Computed values

Q: What does TM give for IrV5 in #65 ((100) in-plane biaxial strain of -1.5%)?
A: The DOS within ~0.2 eV of E_F is 0.723 states/eV per atom.

Task: estimate the HSEsol result for TiHfAsB in #186 (in the HfTiAsP lattice).
Answer: DOS within ~0.2 eV of E_F 0.278 states/eV per atom

Q: What does DFT (PBEsol) give for CuNiAsO in #129 (in the PdCuAsO lattice) (remark: doubtful)?
A: The DOS within ~0.2 eV of E_F is 0.612 states/eV per atom.

Q: What does WC give for AgNi3Al4 in #115 (uniaxial strain ε = +1.6% along [001])?
A: The DOS within ~0.2 eV of E_F is 0.335 states/eV per atom.

Q: What does SOGGA11 give for Cs2NaTiCl6 in Fm-3m (at 3 GPa) (remark: doubtful: the average over energy may be far from the value at the Fermi level itself, and can even change the other way)?
A: The DOS within ~0.2 eV of E_F is 0.817 states/eV per atom.

Q: What does r2SCAN meta-GGA give for Ti2LaBaN5 in #123 (uniaxial strain ε = +1.5% along [001])?
A: The DOS within ~0.2 eV of E_F is 0.570 states/eV per atom, the E_strain is 1.820 meV/atom and the stress along the uniaxial loading direction (positive for tension) is 2.877 GPa.

Q: What does PBEsol+U+SOC give for Ag4Mg2Ca in #139 (in the BaMg2Ag4 lattice) (remark: doubtful)?
A: The DOS within ~0.2 eV of E_F is 0.355 states/eV per atom.

Task: estimate the vdW-DF-cx result for Ir7Cd in Fm-3m (remark: doubtful).
Answer: DOS within ~0.2 eV of E_F 0.804 states/eV per atom